HSE run on diamond (C), point defect F_C, charge -1, spin 1, about C3v symmetry, nucleus: C with 4 C at 1.52 to 1.55 Å, 2.33 Å from the atom with the most spin, mean of 3 alike finished: principal ¹³C hyperfine value (smallest in size) = 17.0 MHz, principal ¹³C hyperfine value (middle in size) = 17.1 MHz, principal ¹³C hyperfine value (largest in size) = 22.9 MHz, core-polarization part of the isotropic ¹³C hyperfine coupling = -1.60 MHz
r2SCAN + harmonic transition-state theory run on SiO2 on fully strained Si0.75Ge0.25(001) (a∥ = a_Si), Si dangling bond (backed by two Si and one Ge, a centre of the Pb family) near the interface, 0.9 Å into the Si0.75Ge0.25 from interface 1, total charge -1, reaction: Si-H → H in one of that atom's back bonds (remark: one path at one site in one model; a carrier stays in the bands, so the reacting atoms have another charge; only H's modes are counted, with one too many at the saddle; no tunnelling; the same calculation in HSE06 missed its lab check) finished: kinetic isotope effect on the forward rate, hydrogen over deuterium (at 125 °C) = 1.0, kinetic isotope effect on the forward rate, hydrogen over deuterium (at 400 °C) = 1.0
r2SCAN-D4/SMD//B3LYP-D4 with 12 explicit outer waters run on [Zr(OH)4(H2O)2](aq) + H⁺(aq) + Cl⁻(aq) = [ZrCl(OH)3(H2O)2](aq) + H2O (remark: not checked against measurements, and ωB97M-V/SMD's mean absolute error on binding constants is 1.8 log units) finished: log10 of the equilibrium constant at 25 °C = -0.1
transition-state theory on r2SCAN+rVV10 run on Mo (110), bare, reaction MoO2Cl2 → MoO2Cl* + Cl* at a full inhibitor layer of 3-hexyne (bound by hexyne → C6H9* + ½ H2; 3.3 per nm²), supercell area 1.54 nm², p_gas = 10 Pa (remark: not checked against measurements; from a constrained structure, not a true saddle; the top may be a constrained point on the way into the layer; with estimated vibrations) finished: log10 of the reverse rate constant in s⁻¹ (400 °C) = -5.0, log10 of the reaction probability per collision (400 °C) = -3.5